Simulation summary

LiDyS2 (R-3m) by DFT-PBE → volume 20.4 Å³ per atom